DFT results

tetragonal zirconium copper germanide (ZrCu2Ge2) (No. 139) by LDA (remark: without LO-TO splitting) => highest zone-center phonon 310 cm-1
monoclinic indium gallium aluminum arsenide (In3GaAlAs5) (No. 8) by GGA-PBEsol (remark: without LO-TO splitting) => highest zone-center phonon 339 cm-1
trigonal W4Ti2C3Si3 (No. 156) by GGA-PBEsol (remark: without LO-TO splitting) => highest zone-center phonon 727 cm-1
rhombohedral barium lanthanum ruthenium oxide (Ba2LaRuO6) (No. 148), -1% uniaxial strain along [0001] by r²SCAN (remark: not the ground state; without LO-TO splitting) => highest zone-center phonon 740 cm-1
tetragonal Ca2MgNAs (No. 123) by LDA (remark: without LO-TO splitting) => highest zone-center phonon 571 cm-1
rhombohedral indium tantalum fluoride (InTaF6) (No. 166) by SevenNet-l3i5 (machine-learned potential) (remark: without LO-TO splitting) => highest zone-center phonon 651 cm-1
orthorhombic GaAlAsN (No. 26) by PET-OMAD-S (machine-learned potential) (remark: without LO-TO splitting) => highest zone-center phonon 542 cm-1
triclinic ordered Ga2Te1.5Se1.5 (No. 1), at 4 GPa by GGA-PBEsol (remark: without LO-TO splitting) => highest zone-center phonon 280 cm-1
monoclinic AgAlTe2O8 (No. 12) by MACE-MPA-0 (machine-learned potential) (remark: without LO-TO splitting) => highest zone-center phonon 789 cm-1
tetragonal Rh-Ag compound RhAg4 (No. 87), -2.4% uniaxial strain along [001] by r²SCAN (remark: without LO-TO splitting) => highest zone-center phonon 170 cm-1
tetragonal TiSiC2 (No. 115), +2% uniaxial strain along [001], other dimensions held by MACE-MPA-0 (machine-learned potential) (remark: without LO-TO splitting) => highest zone-center phonon 631 cm-1
Y2GeC (R-3m) by PET-OMat-S (machine-learned potential) (remark: without LO-TO splitting) => highest zone-center phonon 442 cm-1